Calculated properties

- clean Ru(0001) surface, surface Ru atom (bonded to 9 Ru, and to O of the adsorbate; 0.1 Å above the adsorbate-free surface's top heavy atom) beside intact adsorbed SiMe3(OMe), coverage 0.99 per nm²: r²SCAN+rVV10 shortest bond length Ru-Ru 2.61 Å, longest bond length Ru-Ru 2.73 Å, bond length Ru-O (to the adsorbate) 2.33 Å